First-principles data

PtPd6Au [P4/mmm], iridium replacing platinum, 1 of 4 replaced | r2SCAN+rVV10 | density of states within about 0.4 eV of the Fermi level 1.435 states/eV per atom
Y3PtAl3Si2 [P-62m] | HISS | density of states within about 0.4 eV of the Fermi level 0.297 states/eV per atom